Computed values

| Crystal | Symmetry | Case | Functional | Remark | Result |
|---|---|---|---|---|---|
| clean anatase TiO2(101) | - | N atom (bonded to H and 2 C; donating an H bond to O) of intact adsorbed pyrrole, adsorption density 0.86 nm⁻² | r2SCAN+rVV10 | - | bond length N-H 1.01 Å; shortest bond length N-C 1.36 Å; longest bond length N-C 1.37 Å; hydrogen-bond length from H to its acceptor (donated to O) 2.11 Å; height above the adsorbate-free surface's top heavy atom 2.1 Å |
| gas-phase ligand exchange between WHCl4 and SiH4 to form WH2Cl3 and SiH3Cl | - | - | ωB97X-D3(BJ) (ωB97X-V for some structures) | - | activation entropy at 298 K and 1 bar (from separated reactants, doublet path) -157.4 J/(mol K); zero-point contribution to the activation enthalpy (from separated reactants, doublet path) 7.2 kJ/mol |
| diffusion of Sc along the (11-21)[1-100] symmetric tilt GB in hcp Ru | - | - | RPBE | the same calculation in r2SCAN missed its lab check | migration barrier of the pair of substitutional Sc and a vacancy on Ru sites (along [1-100]) 1.78 eV; migration barrier of the pair of substitutional Sc and a vacancy on Ru sites (along [11-2-6]) 1.78 eV |
| a single Cu adatom on Os(0001) | - | - | transition-state theory on PBEsol with r2SCAN+rVV10's prefactor | the same calculation in r2SCAN+rVV10 missed its lab check on barriers; only a scale, as the barrier is under 3 kT | rate per path of hopping in the easiest direction (400 °C) 1.3e+11 s⁻¹ |
| a-InGaZnO (In:Ga:Zn = 3:1:1) | - | In atom (bonded to 5 O at 2.02 to 2.26 Å), pristine structure from quench run 5 | LAK on r2SCAN geometries | such values missed their lab check, which had only other elements; a learned potential made the glass | quadrupole coupling C_Q of ¹¹⁵In -238 MHz |
| 4H-silicon carbide | - | Sc–Si defect pair (Sc_Si–Si_C), most favourable atomic arrangement for each defect charge | HSE06 | not checked against measurements | relaxation volume (charge +3, Fermi level at the valence band top) 10.6 Å³; relaxation volume (charge +3, Fermi level at the conduction band bottom) 11.7 Å³; slope of the formation energy with tensile biaxial strain in the (001) plane (charge +3, Fermi level at the valence band top) -238 meV/%; slope of the formation energy with tensile strain under uniaxial stress along [100] (charge +3, Fermi level at the valence band top, minimum over orientations) -157 meV/%; slope of the formation energy with tensile strain under uniaxial stress along [100] (charge +3, Fermi level at the valence band top, maximum over orientations) 31 meV/% |
| ferroelectric Pca21-phase Hf0.5Zr0.5O2 with uncompensated V_O (3.12% of O sites) | - | Hf16Zr16O62 SQS supercell, one configuration, matched to the polar phase's (001) plane at -2% biaxial strain, own lowest-energy orientation | PBEsol | not checked against measurements | energy relative to the polar Pca21 film -19.8 meV per formula unit |
| the second intermediate in the aqueous cleavage of the Si-Si bond of Si(OH)3-Si(GeH3)3 (a cluster model of SiGe) by HF2⁻ | - | 3 further explicit waters, etchant at 1 mol/L, associative path; at this point: with the bond broken and a new group on the center | B3LYP-D4/C-PCM | - | Si-Si distance (bond to the leaving group) 4.373 Å; Si-F distance (new bond) 1.612 Å; angle between the new bond and the bond to the leaving group 132 degrees |
| gaseous Cu(nacnac)(CNMe) | - | name: (N,N'-dimethyl-2,4-pentanediiminato)(methyl isocyanide)copper | ωB97M-V//ωB97X-D3(BJ) | not checked against measurements; the ion is at best metastable; a dipole-bound anion wouldn't show in this basis | adiabatic electron affinity -0.16 eV |
| zincite (zinc oxide) | - | Os substituting for Zn, charge +1, spin 3/2, about Cs symmetry, nucleus: Zn with 4 O at 1.95 to 1.97 Å, 3.53 Å from the atom with the most spin, mean of 2 alike | r2SCAN on HSE06 geometries | the ground state is unsure | quadrupole coupling eQVzz/h of ⁶⁷Zn -3.18 MHz; net spin on the atom (in its Voronoi cell) 0.010 electrons |
| reaction Cu(acac)* + H* → Cu* + Hacac* on Al/Cu-terminated η2-CuAl(001) (axes b < c < a) | - | Hacac: acetylacetone (enol), acac: acetylacetonate | r2SCAN+rVV10//rev-vdW-DF2 | the same calculation in rev-vdW-DF2 missed its lab check; the saddle is only one stage's, and another may be higher; DFT didn't follow the whole path | activation barrier from the separately adsorbed reactants 1.57 eV |
| O vacancy near the interface of HfO2 on SiO2 on Si(001) | - | 1.8 Å deep in a-HfO2, measured from interface 3, the 2nd SiO2/HfO2 interface, 3-fold Hf-coordinated site | HSE06 | one site in one model | net spin moment (charge state +1) 1 μB; shortest distance across the vacancy, Hf-Hf (charge state +1) 3.33 Å; largest Hirshfeld spin of one atom, on Hf (charge state +1) 0.34 μB |
| adsorbate-free Ir(111) | - | C atom (bonded to O and Co, and to Ir of the surface; one of 3 alike) of intact adsorbed Co(CO)3(NO), adsorption density 0.98 nm⁻² | r2SCAN on r2SCAN+rVV10 geometries | at best metastable, as a reacted form is lower | Bader charge of C (ground state) 0.88 e; Bader charge of C (with the core hole, counting its charge) 0.20 e; adsorbate's gain of Bader electrons with the core hole (which overstates the charge transfer) 1.06 |
| Mo(110)/a-Al2O3/Mo(110) MIM structure with 6.2 added oxygen atoms per nm² | - | O atom (bonded to 2 Al at 1.72 to 1.86 Å and 1 La at 2.29 Å; bonded to the added La; 3.5 Å into the amorphous Al2O3 from the electrode's outer plane) at La on Al's site (2.4 Å into the amorphous Al2O3 from the electrode's outer plane) in a stack | r2SCAN ΔSCF | atoms' shifts narrowly missed their lab check; one small model of the interface; the stack has a lower, rebuilt form; the oxide's binding energies are probably too high | core-level O 1s binding energy (from the Fermi level, calibrated to one measured line) 530.72 eV |
| (-111)-oriented monoclinic ZrO2 after surface hydroxylation (4.5 × 10¹⁴ OH/cm² in bridging sites) | - | S atom (bonded to H and C, and to Zr of the surface; donating an H bond to O) of intact adsorbed BuSH, adsorption density 0.75 nm⁻² | r2SCAN ΔSCF on r2SCAN+rVV10 geometries | its lab check passed, but had no case like this; at best metastable, as a reacted form is lower; a bond of the surface opens | core-level S 2p3/2 binding energy (from the vacuum level of the adsorbate-free surface, calibrated to one measured line) 167.56 eV |
| otherwise clean Si(001)-2×1 with rebonded SB steps | - | reaction SiCl3* → SiCl2* + Cl* (decomposition of an adsorbed fragment; the group's Cl moves to a surface Si atom that is two bonds from its site, and its Si atom bonds to a surface Si atom that is bonded to its site) at two neighbouring rebonded atoms at a step's foot (Si-SiCl3 and Si-Cl), 4.73 nm² cell | r2SCAN+rVV10 | this method missed its lab check on barriers; a bare dimer is flat rather than buckled in some state; its electronic state is in doubt; the steps were kept buckled, though a level form with spins is lower in some methods | activation barrier 0.83 eV; reverse barrier 1.30 eV |
| Ge-H bond cleavage of cluster GeH2(GeH3)-H (Ge model) by HF2⁻(aq) with NH4⁺(aq) | - | direct mechanism with no adduct intermediate, 3 additional explicit waters, preformed etchant complex at 1 mol/L | LC-ωPBE-D3(BJ)/SMD//B3LYP-D4 | this method missed its lab check; ωB97M-V's barriers for Ge and SiGe are far above those from measured etch rates | Gibbs energy barrier at 25 °C (largest rise from the reactants or any minimum reached first) 131.0 kJ/mol; log10 of the Eyring rate per bond in s⁻¹ (25 °C, 1 mol/L of preassociated etchant) -10.2 |
| a-InGaZnO (In:Ga:Zn = 1:2:1) | - | O atom (bonded to 2 Ga and 1 Zn; 2.77 Å from the defect) at interstitial H (charge -1; as a hydroxyl; nearest metals Zn at 2.3 Å, Ga at 2.6 Å, In at 2.7 Å, In at 2.7 Å and In at 2.8 Å) | LAK on r2SCAN geometries | such values missed their lab check; a learned potential made the glass; metals trap two of the electrons, and in HSE06 such forms are almost never as stable as charge +1; includes a lasting rearrangement of the glass | quadrupole coupling C_Q of ¹⁷O 4.70 MHz |
| a-InGaZnO (In:Ga:Zn = 2:1:2) | - | O atom (bonded to 3 In and 1 Zn; 2.52 Å from the defect) at interstitial H (charge -1; as H on metal; nearest metals In at 1.8 Å, In at 2.2 Å, Ga at 2.7 Å, Zn at 2.8 Å and Ga at 2.9 Å) | LAK on r2SCAN geometries | such values missed their lab check; a learned potential made the glass; usually not the lowest form at this charge; the sign means little, as η is near 1 | quadrupole coupling C_Q of ¹⁷O -1.62 MHz |
| copper | Fm-3m, cubic | periodically ordered alloy containing 1 Ta_Cu per 16 Cu lattice sites, neutral Cu15Ta cell of space group Im-3m, uniaxial tension along [110], other stress components relaxed | RPBE | - | true tensile stress (at 1% tensile strain) 1.02 GPa; true tensile stress (at 2.5% tensile strain) 2.22 GPa; true tensile stress (at 5% tensile strain) 3.35 GPa; true tensile stress (at 6.2% tensile strain) 3.61 GPa; true tensile stress (at 6.8% tensile strain) 3.60 GPa; true tensile stress (at 7.5% tensile strain) 3.60 GPa |
| α-cristobalite SiO2(101) bearing 4.9 single silanols per nm² plus 4.9 added HCl per nm² | - | one impact of a neutral 25 eV Ar atom, 0° incidence, line of flight 1.69 Å from H located 0.7 Å above the top and 1.79 Å from O located at the top, surface temperature 0 K, at the frame of greatest force on the projectile | r2SCAN | not checked against measurements; one trajectory, not a mean | potential energy (relative to the slab at rest and the projectile far away) 14.03 eV |
| cubic ordered AlSb0.125As0.875 | F-43m, cubic | Si interstitial defect, ordered phase of the alloy | HSE06 | - | distance from the Si atom to its nearest neighbour, Al (charge +2) 2.64 Å; distance from the Si atom to its nearest neighbour, As (charge 0) 2.51 Å |
| amorphous ternary oxide containing indium and gallium in a mole ratio of 1 to 1 | - | Ga atom (bonded to 6 O at 1.86 to 2.21 Å), pristine structure from quench run 6 | LAK on r2SCAN geometries | such values missed their lab check; a learned potential made the glass | quadrupole coupling C_Q of ⁷¹Ga -22.3 MHz |
| amorphous ternary oxide containing indium and zinc in a mole ratio of 5 to 1 | - | In atom (bonded to 5 O and 1 H; to 6 O without the defect; 2.00 Å from the defect) at an O vacancy holding two H (charge +2; as one H on metal and a hydroxyl; the missing O was bonded to 3 In; nearest metals In at 2.0 Å, In at 2.1 Å, In at 2.3 Å, Zn at 3.4 Å and In at 3.6 Å) | LAK on r2SCAN geometries | such values missed their lab check, which had only other elements; a learned potential made the glass | quadrupole coupling C_Q of ¹¹⁵In 69 MHz |